DFT results

Within r²SCAN+D4, H7P3O5Cl2 (#1) is found to have an average volume per atom of 14 A^3/atom.
FeIr2Zn (Fm-3m) was studied in r2SCAN meta-GGA, where its average volume per atom equals 13 A^3/atom.
Within DFT (PBE), K3Mn3Br4Cl8 (P-1) is found to have an average volume per atom of 30 A^3/atom.
Mn2Bi2Tl3Cl13 (#1) was studied in r2SCAN meta-GGA, where its average volume per atom equals 34 A^3/atom.